Simulation summary

crystal, system, method, nearest Si neighbour distance from the Ti solute [angstrom], nearest Ni neighbour distance from the Ti solute [angstrom], q_Bader of the Ti solute [e], magnetic moment of the Ti solute (Hirshfeld) [Bohr magnetons], Voronoi volume of the Ti solute [Å³]
Ti substituting for Ni at the (111) twin boundary in MnP-type NiSi, "most stable site, one solute atom per 1.14 nm²", DFT-r2SCAN, 2.51, 2.69, 1.32, 0.00, 14.4